| Formula | System | Functional | Remark | Result |
|---|---|---|---|---|
| an N dangling bond (backed by three Ga) with added H near the interface of SiO2 on the polar faces of Al0.25Ga0.75N | 1.1 Å into the Al0.25Ga0.75N from interface 2, the N face, (000-1), of Al0.25Ga0.75N against SiO2 | DFT (r2SCAN) | one site in one model; a lower structure may be missing; not checked against measurements | energy released on binding a free H atom, with the defect in charge state 0 both before and after 4.57 eV; binding energy with respect to free atomic hydrogen (positive if favorable) for a Fermi level at the Al0.25Ga0.75N valence band edge 4.57 eV; H removal energy referenced to the free atom at E_F = (E_c + E_v)/2 of Al0.25Ga0.75N (positive if bound) 4.57 eV; H binding energy relative to the gas-phase atom (positive when bound, electron chemical potential at the Al0.25Ga0.75N CBM) 3.16 eV |
| near-interfacial N-on-O defect (H added) in Al2O3 (amorphous) on In2O3(001) (bixbyite) | depth into In2O3 (bixbyite) from interface 1: 7.2 Å | HISS | one site in one model; not checked against measurements | energy released on binding a free H atom, with the defect in charge state 0 both before and after 4.32 eV; energy gain on capture of a neutral H atom from vacuum (Fermi level at the gap centre of In2O3 in the bixbyite structure, positive if exothermic) 3.72 eV; H removal energy referenced to the free atom at E_F = E_v + E_g of bixbyite In2O3 (positive if bound) 3.31 eV |
| C dangling bond (backed by three Si, a C adatom over a second-layer C) with added H near the interface of SiO2 on the polar faces of 4H-SiC | 0.4 Å inside the amorphous SiO2 layer from interface 1, which it forms with the Si face ((0001)) of 4H-SiC | hybrid DFT (HSE06) | one site in one model; a lower structure may be missing; this method missed its lab check | energy released on binding a free H atom, with the defect in charge state +1 both before and after 2.03 eV; energy released on binding a free H atom, with the defect in charge state 0 both before and after 4.65 eV; energy cost of removing the bound H as a free atom with E_F at mid-gap of 4H-SiC 3.74 eV; H removal energy referenced to the free atom at E_F = E_v + E_g of 4H-SiC (positive if bound) 4.65 eV |
| V_O–H complex near the a-Al2O3/a-SiO2 interface | within non-crystalline Al2O3, 0.6 Å from interface no. 1 | hybrid DFT (HSE06) | one site in one model; a lower structure may be missing; the passivant doesn't stay bonded at the defect; its depth differs with its charge; not checked against measurements | energy released on binding a free H atom, with the defect in charge state +2 both before and after 0.63 eV |
| substitutional magnesium (Mg_In) with additional hydrogen near the a-Al2O3/a-In3GaZn2O8 heterointerface | within non-crystalline In3GaZn2O8, 2.4 Å from interface no. 1 | hybrid DFT (HSE06) | one site in one model; includes a wider rearrangement of the stack; not checked against measurements | energy released on binding a free H atom, with the defect in charge state +1 both before and after 3.60 eV; binding energy E_b referenced to an isolated H atom, positive for a bound state, for the Fermi level at the valence band maximum of amorphous In3GaZn2O8 5.45 eV; E_b(H) at E_F = midgap of a-In3GaZn2O8 (vs. free H atom, E_b > 0 means bound) 4.43 eV |
| V_O–H complex near the a-Al2O3/a-InGaZnO4 interface | within non-crystalline InGaZnO4, 2.4 Å from interface no. 1 | hybrid DFT (HSE06) | one site in one model; a nearby site is lower; a lower state of another sort isn't counted; a lower structure may be missing; the passivant doesn't stay bonded at the defect; its depth differs with its charge; not checked against measurements | energy released on binding a free H atom, with the defect in charge state +2 both before and after 1.30 eV |
| trivalent silicon center (three Si-Si back bonds) plus added hydrogen near the (001) Si/Al2O3 boundary | d = 0.6 Å into Si, interface 2: lower Si(001)/Al2O3 | hybrid DFT (HSE06) | one site in one model; a lower structure may be missing; this method missed its lab check | energy released on binding a free H atom, with the defect in charge state 0 both before and after 3.47 eV; E_bind (isolated H atom reference, E_F = E_VBM(Si), > 0 if bound) 3.45 eV; hydrogen binding energy referenced to the free atom for a Fermi level in the middle of the silicon band gap (positive when bound) 3.47 eV; energy required to remove H as a free atom with E_F at the bottom of the Si conduction band 3.11 eV |
| O vacancy with added H near the amorphous SiO2/amorphous InGaZnO4 interface (model 2) | within non-crystalline SiO2, 0.5 Å from interface no. 2 | HISS | one site in one model; includes a wider rearrangement of the stack; not checked against measurements | E_bind of H (isolated-atom reference, positive = stable against loss of the atom), E_F at the amorphous InGaZnO4 CBM 3.48 eV |
| an O vacancy with added H near the interface of amorphous HfO2 on amorphous In3GaZn2O8 | 0.5 Å into the amorphous In3GaZn2O8 from interface 2 | HISS | one site in one model; not checked against measurements | energy released on binding a free H atom, with the defect in charge state +1 both before and after 3.41 eV |
| an O vacancy with added H near the interface of amorphous Al2O3 on amorphous InGa3Zn2O8 | 4.9 Å into the amorphous InGa3Zn2O8 from interface 1 | hybrid DFT (HSE06) | one site in one model; a lower structure may be missing; the passivant doesn't stay bonded at the defect; includes a wider rearrangement of the stack; its depth differs with its charge; not checked against measurements | binding energy E_b referenced to an isolated H atom, positive for a bound state, for the Fermi level at the valence band maximum of amorphous InGa3Zn2O8 5.62 eV; E_b(H) at E_F = midgap of a-InGa3Zn2O8 (vs. free H atom, E_b > 0 means bound) 4.19 eV |
| O vacancy with added H near the interface of amorphous HfO2 on monolayer WSe2 | within non-crystalline HfO2, 2.0 Å from interface no. 1 | HISS | one site in one model; the defect moves or rebonds away from this site; includes a wider rearrangement of the stack; a lower structure may be missing; the passivant doesn't stay bonded at the defect; a nearby site is lower; a lower state of another sort isn't counted; an unsure charge correction; not checked against measurements | binding energy (positive if bound) relative to a free H atom (Fermi level at the VBM of monolayer WSe2) 3.55 eV; binding energy (positive if bound) relative to a free H atom (Fermi level at mid-gap of monolayer WSe2) 2.64 eV |
| Si dangling bond (backed by three O) with added H near the interface of nitrided SiO2 on Si(110) | within non-crystalline SiO2, 6.1 Å from interface no. 1 | DFT (r2SCAN) | one site in one model; a lower structure may be missing; the same calculation in HSE06 missed its lab check | energy released on binding a free H atom, with the defect in charge state 0 both before and after 4.22 eV; E_bind (isolated H atom reference, E_F = E_VBM(Si), > 0 if bound) 4.13 eV; hydrogen binding energy referenced to the free atom for a Fermi level in the middle of the silicon band gap (positive when bound) 4.22 eV; energy required to remove H as a free atom with E_F at the bottom of the Si conduction band 4.22 eV |
| V_O–H complex near the a-HfO2/a-InGaZnO4 interface | within non-crystalline HfO2, 0.0 Å from interface no. 1 | DFT (r2SCAN) | one site in one model; includes a wider rearrangement of the stack; a lower structure may be missing; the passivant doesn't stay bonded at the defect; its depth differs with its charge; not checked against measurements | binding energy E_b referenced to an isolated H atom, positive for a bound state, for the Fermi level at the valence band maximum of amorphous InGaZnO4 4.76 eV; E_b(H) at E_F = midgap of a-InGaZnO4 (vs. free H atom, E_b > 0 means bound) 4.01 eV; E_bind of H (isolated-atom reference, positive = stable against loss of the atom), E_F at the amorphous InGaZnO4 CBM 3.25 eV |
| N DB (two Si backbonds) + H near the Si3N4/Si(001) interface | within non-crystalline Si3N4, 1.4 Å from interface no. 2 | DFT (r2SCAN) | one site in one model; a lower structure may be missing; not checked against measurements | E_bind (isolated H atom reference, E_F = E_VBM(Si), > 0 if bound) 4.20 eV; hydrogen binding energy referenced to the free atom for a Fermi level in the middle of the silicon band gap (positive when bound) 3.82 eV; energy required to remove H as a free atom with E_F at the bottom of the Si conduction band 3.44 eV |
| V_O–H complex near the a-HfO2/a-InGa3Zn2O8 interface | within non-crystalline HfO2, 1.0 Å from interface no. 1 | hybrid DFT (HSE06) | one site in one model; includes a wider rearrangement of the stack; a lower structure may be missing; the passivant doesn't stay bonded at the defect; not checked against measurements | binding energy E_b referenced to an isolated H atom, positive for a bound state, for the Fermi level at the valence band maximum of amorphous InGa3Zn2O8 5.38 eV; E_b(H) at E_F = midgap of a-InGa3Zn2O8 (vs. free H atom, E_b > 0 means bound) 3.95 eV; E_bind of H (isolated-atom reference, positive = stable against loss of the atom), E_F at the amorphous InGa3Zn2O8 CBM 2.52 eV |
| V_O–H complex near the a-Al2O3/a-InGaZn4O7 interface | within non-crystalline Al2O3, 0.1 Å from interface no. 1 | HISS | one site in one model; not checked against measurements | energy released on binding a free H atom, with the defect in charge state +1 both before and after 3.61 eV; E_bind of H (isolated-atom reference, positive = stable against loss of the atom), E_F at the amorphous InGaZn4O7 CBM 3.07 eV |